Calculated properties

Calculations on Ir thermal ALD on Ir(111) with Ir(acac)(CO)2 as the precursor and SiH4 as the co-reactant (doses: 10 Pa for 2 s then 100 Pa for 10 s, with 5 s purges, acac: acetylacetonate) with a mean-field microkinetic model on r²SCAN+rVV10//rev-vdW-DF2 (worse than guessing on published processes) (remark: this model missed its lab check; the model has no sink for the precursor's carbon, so any that stays limits growth; no growth of Ir, with solid Si favoured; that may be false, as this functional puts deposition too far uphill) yield a net Ir growth per cycle (100 °C) of 0.00 atoms/nm², a net Ir growth per cycle (200 °C) of 0.00 atoms/nm² and a net Ir growth per cycle (300 °C) of 0.15 atoms/nm².